Calculations on the (001) surface plane of CaNiN (calcium nickel nitride) in P4$_2$/mmc with RPBE yield an adsorption energy of H by RPBE of 0.05 eV. Calculations on a La$_9$Sb$_5$O$_5$(001) slab in P4/n with RPBE yield an adsorption energy of H by RPBE of -0.11 eV. Calculations on the (100) surface of CaRh2Sn4 in Pnma with RPBE yield an adsorption energy of H by RPBE of -0.02 eV, an adsorption energy of CO by RPBE of -0.991 eV and an adsorption energy of H less that of CO by RPBE of 0.97 eV. Calculations on the (010) surface of TmMg7 in Cmcm with RPBE yield an adsorption energy of H by RPBE of -0.08 eV. Calculations on a TlY$_3$N$_2$(0001) slab in P6$_3$/mmc with RPBE yield an adsorption energy of H by RPBE of -1.22 eV. Calculations on the (201) surface of Zr4N5 in C2/m (slab: large) with RPBE yield an adsorption energy of H by RPBE of -0.39 eV. With RPBE, we obtain for a Lu$_2$Ni$_{21}$B$_6$(111) slab in Fm$\bar{3}$m an adsorption energy of H by RPBE of -0.56 eV. With RPBE, we obtain for an α-lithium aluminate(10$\bar{1}$4) slab in R$\bar{3}$m an adsorption energy of H by RPBE of 2.21 eV. With RPBE, we obtain for a MgAg$_2$Zn(110) slab in Fm$\bar{3}$m (remark: relaxed again to a volume 8% larger than its try's) an adsorption energy of H by RPBE of 0.21 eV, an adsorption energy of CH3 by RPBE of 1.32 eV and an adsorption energy of H less that of CH3 by RPBE of -1.12 eV. Calculations on the (110) surface plane of Co$_3$B (tricobalt boride) in Pnma with RPBE yield an adsorption energy of H by RPBE of -0.52 eV, an adsorption energy of S by RPBE of -1.85 eV and an adsorption energy of H less that of S by RPBE of 1.34 eV. With RPBE, we obtain for a RhPdB(001) slab in P2$_1$/m (slab: large) an adsorption energy of H by RPBE of -0.204 eV, an adsorption energy of CO by RPBE of -1.21 eV and an adsorption energy of H less that of CO by RPBE of 1.01 eV. With RPBE, we obtain for a GdTaRu$_2$(110) slab in Fm$\bar{3}$m (slab: large) an adsorption energy of H by RPBE of -0.79 eV, an adsorption energy of CO by RPBE of -1.999 eV and an adsorption energy of H less that of CO by RPBE of 1.21 eV. Calculations on a gamma-trititanium pentoxide(10$\bar{1}$) slab (slab: large) with RPBE yield an adsorption energy of H by RPBE of -0.69 eV. With RPBE, we obtain for the (001) surface of CsCd3Sn2 in C2/m (remark: relaxed again to a volume 10% larger than its try's) an adsorption energy of H by RPBE of 0.21 eV, an adsorption energy of OH by RPBE of -0.13 eV and an adsorption energy of H less that of OH by RPBE of 0.33 eV. With RPBE, we obtain for an YMoC$_2$(101) slab in Pnma an adsorption energy of H by RPBE of -0.99 eV, an adsorption energy of N by RPBE of -0.74 eV and an adsorption energy of H less that of N by RPBE of -0.25 eV. With RPBE, we obtain for a Zr$_2$InN(10$\bar{1}$0) slab in P6$_3$/mmc an adsorption energy of H by RPBE of -0.57 eV, an adsorption energy of OH by RPBE of -1.512 eV and an adsorption energy of H less that of OH by RPBE of 0.94 eV.